First-principles data

Task: estimate the r2SCAN result for substitutional P on the Si site at the C core of the basal 30° Shockley partial dislocation in SiC (P63mc, hexagonal) (4H polytype, Burgers vector 1/3⟨1-100⟩, line along ⟨11-20⟩, glide plane (0001), core structure: glide set, with its core atoms paired along the line, one defect per 12.3 Å of line).
Answer: P nearest-neighbour distance at the dislocation core (q = +1) 1.75 angstrom, Löwdin charge on P at the dislocation core in charge state +1 1.31 e, distance from the dislocation core center to the most stable site, q = +1 4.3 angstrom and excess Voronoi volume, in the undecorated dislocation core, of the lowest-energy site for defect charge +1 -3.1 %

Q: What does PBEsol give for phosphorus replacing molybdenum at the pure screw (1/2)⟨111⟩ dislocation in Mo (Im-3m, cubic) (b = 1/2⟨111⟩, line direction ⟨111⟩, defect spacing of 8.1 Å along the line)?
A: The P nearest-neighbour distance at the dislocation core is 2.55 angstrom, the Loewdin partial charge of the phosphorus atom at the dislocation core is -0.19 e, the distance from the dislocation core center to the most stable site is 1.7 angstrom and the ΔV/V (Voronoi) of its most favorable site in the clean core is 3.3 %.